Simulation summary

Formula  Symmetry  Method  Calculated electronic band gap [eV]
hexagonal La2O2S  P-3m1  HSE  4.11